Computed values

orthorhombic Nb-Cu-Sn compound NbCuSn (Pnma, orthorhombic) | r²SCAN | states at Fermi level with spin-orbit coupling: 0.10 per eV per atom